Within ωB97X-D3(BJ), gaseous YCp2I is found to have a total dipole moment of 4.20 D.

SiHCl3 adsorbed on the Si-terminated NbSi2(10-12) surface pre-covered by 6.5 Br nm⁻² (1.53 nm² of surface per periodic cell) was studied in rev-vdW-DF2 (remark: this method missed its lab check on clean surfaces; the surface itself rearranges), where its binding energy to the surface (negative if bound) equals -0.33 eV.

Within DFT (r2SCAN), Hf segregant at the coincidence interface between Mo(110) and β-Si3N4(0001) (A = 1.05 nm² per solute, coincidence lattice of 15:2 surface meshes, azimuthal rotation 19.5°, Si3N4 strained by 3.6% and 1.5%) (remark: this method missed its lab check; an idealized interface, with no sites tried inside the Si3N4; the fracture surfaces are metastable) is found to have a Rice-Wang change in work of separation per solute atom, solute on the Mo fracture surface (negative if embrittling) of 0.51 eV and a segregation-induced change in ideal work of fracture per unit area, solute ending up on the Mo fracture surface of 0.08 J/m^2.

Within TASK, V_O + N near the interface of a-Al2O3 on a-InGa3Zn2O8 (depth in a-Al2O3 = 1.2 Å, relative to interface 1) (remark: one site in one model; shallow levels aren't counted; the passivant doesn't stay bonded at the defect; includes a wider rearrangement of the stack; a charge that is stable in HSE06 wasn't tried in r2SCAN) is found to have a preferred charge state for a Fermi level at the valence band top of amorphous InGa3Zn2O8 of 4 e.

A surface Si atom (bonded to 3 O, and to N of the adsorbate; 1.8 Å below the adsorbate-free surface's top heavy atom) beside reacted Zr(NMe2)4 (split into C6H18FN3Zr (with F from the slab, on O and Si) and C2H6N (on Si)) on α-cristobalite SiO2(101) with 4.9 F per nm² (coverage 0.61 per nm²) was studied in r2SCAN+rVV10 (remark: other products may be lower), where its shortest Si–O bond equals 1.61 angstrom, its longest Si–O bond length equals 1.62 angstrom and its substrate–adsorbate bond distance d(Si–N) equals 1.71 angstrom.

InSb (space group F-43m) doped with 4.5×10²⁰ cm⁻³ Sc occupying 3.12% of the In sublattice (neutral dopants in a periodic supercell, lattice constants fixed at the undoped r2SCAN+rVV10 values, without SOC) was studied in LAK on r2SCAN geometries (remark: not checked against measurements), where its centroid of the Sc d resonance in the conduction band with respect to the VBM equals 1.53 eV, its lower edge of the Sc d level in the conduction band relative to the VBM equals 1.35 eV, its upper edge of the scandium d resonance in the conduction band with respect to the valence-band maximum equals 1.89 eV, its Sc d-level filling in the conduction band equals 0.0 % and its Sc weight (Sc d level in CB) equals 49 %.

Within DFT (r2SCAN), substitutional Ti on the Al site at the Al3Sc(111)/Ru(0001) coincidence interface (A = 0.87 nm² per solute, coincidence lattice of 3:13 surface meshes, azimuthal rotation 16.1°, Ru strained by 2.7% and 2.7%) (remark: not checked against measurements; an idealized interface, with no sites tried inside the Ru; the conductor would break within itself first) is found to have an E_FS^seg, bulk Al3Sc substitutional site to Al3Sc fracture surface (negative if bound) of 0.03 eV.

Within harmonic transition-state theory on optB88-vdW//rev-vdW-DF2, the loss of one H atom from adsorbed CH3CH(CH3)OH to the Mo(110) surface, leaving CH3CH(CH3)O* and H*, at a CO precoverage of 10.7 per nm² (1.12 nm² of surface per periodic cell) (remark: the same calculation in rev-vdW-DF2 missed its lab check on clean surfaces' barriers; may be too fast, as any rise to the separated fragments isn't counted) is found to have a decadic logarithm of the forward rate coefficient in s⁻¹ at 200 °C of 1.3, a decadic logarithm of the forward rate coefficient in s⁻¹ at 300 °C of 2.9, a decadic logarithm of the forward rate coefficient in s⁻¹ at 400 °C of 4.0 and a log10 of the reactive uptake coefficient at 300 °C, excluding site blocking by the layer of -10.0.

Within DFT (r2SCAN), C-doped Si3Ge (P-4m2, 1.04% of Si sites substituted, 3.8×10²⁰ cm⁻³) (ordered alloy, q = 0 dopants in a periodic supercell, 4 Si first neighbours, undoped-host r2SCAN lattice parameters, -42m site symmetry, scalar-relativistic) (remark: the same calculation in HSE06 missed its lab check; another form is close in energy, and other methods may prefer it) is found to have a theoretical energy gap change due to doping, between the band edges of host character of -0.019 eV.

the gas-phase oxidative addition RhH(PF3)3 + HI → RhH2I(PF3)3 was studied in PW6B95-D3(BJ)//ωB97X-D3(BJ) (remark: the same calculation in ωB97M-V missed its lab check on transition metals' reaction enthalpies), where its enthalpy change from reactants to products at 298 K equals -101.0 kJ mol⁻¹.

A Zn atom (bonded to 4 O at 1.90 to 2.03 Å) (the higher in coupling of 2 such) in amorphous InZnO_x (In/Zn = 1/3) (quenched sample no. 7, free of defects) was studied in HSE06 on r2SCAN geometries (remark: such values missed their lab check; a learned potential made the glass; the sign means little, as η is near 1), where its ⁶⁷Zn quadrupolar coupling constant C_Q equals 17.3 MHz.

Within ωB97X-D3(BJ), the gas-phase reaction of CpNi(η³-C3H5) with SiH(CH3)3 to give CpNiH and Si(CH2CHCH2)(CH3)3 is found to have an interatomic distance R(Ni-H) of the newly created bond in the first product of 1.54 angstrom, a Mayer's bond order for the new nickel-hydrogen bond in the first-listed product of 0.97, a Ni Hirshfeld charge (first product) of 0.21 e, a r_Si–C (new bond in product 2) of 1.89 angstrom, a second-product Mayer bond order for the newly created Si–C bond of 1.03 and a Si Hirshfeld charge (product 2) of 0.39 e.

Within r2SCAN ΔSCF, a pair made of an oxygen vacancy and tantalum incorporated on the hafnium sublattice (V_O–Ta_Hf) in hafnium zirconate in No. 7 (polar orthorhombic phase, Hf and Zr in alternate (001) planes, charge -3, on the O site with 2 Zr at 2.04 to 2.16 Å and 1 Hf at 2.13 Å, atom: Ta with 5 O at 2.07 to 2.49 Å and 1 Zr at 2.79 Å, part of the defect) (remark: such values missed their lab check, which had only other elements; the frozen core may make Ta's shifts 10 to 20% too large) is found to have a Ta 4f XPS chemical shift vs. Ta on the Hf site (q = +1) of -4.59 eV, an initial-state component of the Ta 4f XPS chemical shift, referenced to tantalum substituting for hafnium in the +1 charge state of -3.65 eV and a core-hole screening contribution to the Ta 4f binding-energy shift with respect to substitutional Ta_Hf with charge +1 of -0.94 eV.

Within rev-vdW-DF2, an ordered monolayer of the alkyne C8H6 (R-C≡CH → RCC* + ½ H2, R = phenyl) on bare Rh(111) surface (molecular coverage 4.6 nm⁻², 2 per periodic cell) is found to have an average number of bonds to the surface of 6 per molecule and an average C–Rh bond length (molecule–surface) of 2.15 angstrom.

Al2Se2Te quintuple layer of α-In2Se3 type (Se-Al-Te-Al-Se from the top) (relaxed from a polar starting structure with the fourfold-coordinated metal at the bottom and the sixfold-coordinated one on top) was studied in r2SCAN+rVV10 (remark: another form is lower than the polar one), where its lattice parameter a equals 3.839 angstrom.

Ni(C2H5)Cl on the Al-terminated (10-11) surface of Ni2Al3 was studied in rev-vdW-DF2 (remark: this method missed its lab check), where its energy of formation from Ni(s), CH4(g), HCl(g) and H2(g) equals -1.42 eV.

An O atom (bonded to 1 In, 2 Ga and 1 Zn; 2.58 Å from the defect) at an O vacancy (charge 0; the missing O was bonded to 1 Ga and 3 Zn; nearest metals Zn at 1.7 Å, Zn at 1.7 Å, Zn at 1.9 Å, Ga at 2.1 Å and Ga at 3.3 Å) in amorphous In-Ga-Zn oxide (In:Ga:Zn = 1:3:6) was studied in LAK on r2SCAN geometries (remark: such values missed their lab check; a learned potential made the glass), where its oxygen-17 quadrupolar coupling C_Q equals 4.49 MHz.

Within PBE0-D3(BJ)//ωB97X-D3(BJ), the gas-phase oxidative addition Rh(EtCp) + SiH2Cl2 → RhH(SiHCl2)(EtCp) (remark: the same calculation in ωB97M-V missed its lab check on transition metals' reaction enthalpies; a species has a lower, rearranged form; an atom bridges the metal and another atom in the product) is found to have an enthalpy change from reactants to products at 298 K of -226.3 kJ mol⁻¹.

A C atom (bonded to 3 H and C, and to W of the surface; one of 2 alike) of intact adsorbed acetylacetone (enol) on bare W(110) (coverage 0.88 per nm²) was studied in r2SCAN ΔSCF on r2SCAN+rVV10 geometries (remark: not checked against measurements), where its core-level C 1s binding-energy shift (relative to C bonded to 3 H and C in gaseous Hacac, a mean over 2 such atoms, after adding the adsorbate-free surface's work function) equals -1.16 eV, its initial-state part of the C 1s shift (relative to C bonded to 3 H and C in gaseous Hacac, a mean over 2 such atoms, after adding the adsorbate-free surface's work function) equals 1.67 eV and its final-state (screening) part of the C 1s shift (relative to C bonded to 3 H and C in gaseous Hacac, a mean over 2 such atoms, after adding the adsorbate-free surface's work function) equals -2.83 eV.

Lithium incorporated on the aluminum sublattice (Li_Al) in B3 aluminium phosphide was studied in r2SCAN with HSE06 band edges (remark: a further charge may be stable), where its most positive thermodynamically stable charge state equals 0.00 e and its minimum stable charge q_min equals -2 e.

An F atom (in F3Si; bonded to Si, and to Ti of the surface) of reacted SiF4 (split into F3Si (on O and Ti) and F (on Ti)) on clean (101) face of TiO2 in the anatase structure (θ = 0.86 nm⁻²) was studied in HSE06 ΔSCF on r2SCAN+rVV10 geometries (remark: not checked against measurements; other products may be lower), where its F 1s XPS chemical shift referenced to the F atom bonded to Si in the free SiF4 molecule equals -1.78 eV.

Within DFT (r2SCAN), Sb_Zn-doped Zn2SnO4 (P4122) at 3.12% Zn-site occupancy, 7.7×10²⁰ cm⁻³ (neutral dopant in a periodic supercell, site coordinated by 4 O, undoped r2SCAN lattice parameters, site symmetry 2, without SOC) (remark: not checked against measurements) is found to have a root-mean-square matrix element for electron scattering by dopants, multiplied by the cell volume, at wavevector transfer 0.63 Å⁻¹ and 1.11 eV from the band edge of 200 eV Å³.

Within r2SCAN+rVV10 on r2SCAN geometries, the recoil ejection of GaCl from the surface of initially bare amorphous InGaZnO4, then with 6.0 HCl per nm² added (kick along the outward normal to the group GaCl as a whole with ligands that it shared with its neighbours, which has 4 Ga-O and 1 Cl-Zn bonds to the surface and whose Ga lies 3.52 Å below the highest atom, 1.16 nm² cell at 0 K) (remark: not checked against measurements; a learned potential made the glass) is found to have an energy cost of removing a neutral GaCl group with both fragment and surface held rigid of 10.42 eV.

Within DFT (r2SCAN), an In atom (bonded to 4 O and 1 H; to 5 O without the defect; 2.11 Å from the defect) at interstitial H (charge -1; as H on metal; nearest metals Zn at 1.8 Å, In at 2.0 Å, In at 2.1 Å, Zn at 2.9 Å and Zn at 2.9 Å) in amorphous InZnO_x (In/Zn = 1/2) (remark: not checked against measurements; a learned potential made the glass; usually not the lowest form at this charge; includes a lasting rearrangement of the glass; without the cell's charged background, about 0.2 eV higher per unit of positive charge; with the core hole its sign may differ) is found to have an initial-state In 1s core-level binding energy shift relative to the In average in the defect-free film of 0.23 eV and a change in the atom's initial-state In 1s binding energy on introducing the defect of 0.06 eV.

An O atom (bonded to 2 In and 2 Zn; 3.17 Å from the defect) at interstitial H (charge -1; as H on metal; nearest metals Zn at 1.6 Å, In at 2.0 Å, In at 2.7 Å, Zn at 2.7 Å and Zn at 2.8 Å) in amorphous InZnO_x (In/Zn = 1/1) was studied in HSE06 on r2SCAN geometries (remark: such values missed their lab check; a learned potential made the glass; usually not the lowest form at this charge; includes a lasting rearrangement of the glass), where its oxygen-17 quadrupolar coupling C_Q equals -2.40 MHz.

perovskite CaTiO3 with 6 Ca replaced by Ba and 6 Ti by Hf in a supercell of 8 formula units (space group P1, single quasi-random configuration, relaxed stress-free cell, referred to pseudocubic axes a ≤ b ≤ c) was studied in DFT-PBEsol (remark: not checked against measurements), where its a-axis lattice constant equals 4.073 angstrom, its b-axis lattice constant equals 4.083 angstrom, its length of lattice vector c equals 4.112 angstrom and its V_f.u. equals 68.38 Å³.

the reaction CoCp2* → Co(cyclo[CCHCHCHCH])(Cp)* + H* on Co/Si-terminated CoSi(100) precovered with 1.9 (Cp) per nm² (1.56 nm² cell) was studied in optB88-vdW//rev-vdW-DF2 (remark: the same calculation in rev-vdW-DF2 missed its lab check on clean surfaces' barriers), where its forward barrier E_a,fwd, referenced to the adsorbed reactant equals 0.25 eV and its change in transition-state energy from the clean surface, with both energies relative to the gas equals -0.05 eV.

Within hybrid DFT (HSE06), Tc incorporated on the Ga sublattice in gallium phosphide (GaP) (in its lowest form at each charge) (remark: not checked against measurements) is found to have a hydrostatic strain-induced shift in formation energy for charge state q = 0 at ΔV/V = -1.5% of -22 meV, a hydrostatic strain-induced shift in formation energy for charge state q = 0 at ΔV/V = +1.5% of 22 meV, a ΔE_f at -2% biaxial strain in the (001) plane, lowest-energy defect orientation, q = 0 of -36 meV, a ΔE_f at +2% biaxial strain in the (001) plane, lowest-energy defect orientation, q = 0 of 33 meV, a formation energy at -1% strain under [110] uniaxial stress relative to the unstrained crystal, charge state 0, energetically most favourable orientation of -9 meV and a formation energy at +1% strain under [110] uniaxial stress relative to the unstrained crystal, charge state 0, energetically most favourable orientation of 8 meV.

Within r2SCAN+rVV10, Re adatom on free-standing 1L 1H-WS2 with one top-face S atom exchanged for O (TS for passing through the sheet) is found to have a vertical displacement from the sheet midplane, upward positive of 0.40 angstrom, a Bader partial charge of rhenium of 0.77 e, an atomic moment of rhenium by Hirshfeld analysis of 0.66 μB, a total magnetisation of 1 μB, a d_min(Re–O) of 2.10 angstrom and a d_min(Re–S) of 2.27 angstrom.

Within rev-vdW-DF2//r2SCAN+rVV10, the reaction O-H* + Ga(NMe2)3 → O-Ga(NMe2)2* + HNMe2 (first ligand exchange) on hydroxylated m-HfO2(-111) (2.3 terminal OH nm⁻², 2.3 bridging OH nm⁻²) (cell cross-section 1.31 nm² parallel to the surface) (remark: not checked against measurements; the reference surface relaxed to a lower form; the surface rearranged as it relaxed) is found to have an energy of adsorption before reaction, with negative values for bound states of -2.67 eV, an energy change on going from the separated reactants to the separated products of -2.45 eV, an E_rxn with the gaseous product still adsorbed, relative to the separated reactants of -3.18 eV and an energy needed to release the adsorbed product into the gas phase of 0.73 eV.

Within transition-state theory on r2SCAN+rVV10, the reaction Si-F + H2S → Si-SH + HF of one molecule with one Si-F bond in fluorosilicate glass (SiOF) with 7 atomic percent fluorine (model composition Si36F8O68) (single site chosen for low TS energy, bond length: 1.58 Å, attacked Si coordination: 1 F + 3 O, leaving F coordination: 1 Si) (remark: not checked against measurements; the glass is a bond-switching model; no tunnelling or back reaction) is found to have a log₁₀ A (pre-exponential factor A in s⁻¹, with zero-point correction, 900 °C) of 11.2.

Within r2SCAN+rVV10, the band of the bend of OH bonded to two La and Mo (the lower in wavenumber of 2 such; one mode per cell) at the reacting site after the step O-H* + MoO2Cl2 → O-MoO2Cl* + HCl on hydroxylated hexagonal La2O3(0001), with 10.0 OH per nm² (1.2 nm² cell) (remark: such values missed their lab check in r2SCAN+rVV10; one of several forms of this termination; the product may have lower forms) is found to have a harmonic vibrational frequency of 781 1/cm and a harmonic wavenumber ν̃ of the deuterated analogue (D instead of H) of 572 1/cm.